{"compound": "C_O-F complex near the a-SiO2/a-InGaZnO4 interface", "system": "distance from interface 1 into the amorphous InGaZnO4: 1.7 Å", "method": "r²SCAN", "remark": "one site in one model; a metastable level in HSE06; the glass itself may hold the carrier; includes a wider rearrangement of the stack; the same calculation in HSE06 missed its lab check", "(+2/+1) charge transition level above the a-InGaZnO4 VBM [eV]": 1.17}
{"compound": "an extra Mo atom in amorphous Al3O3N", "system": "charge +1, Fermi level at mid-gap, mean over cells' lowest sites", "method": "HSE06 on r2SCAN geometries", "remark": "not checked against measurements; a learned potential made the glass", "insertion energy relative to an isolated Mo atom [eV]": -2.11}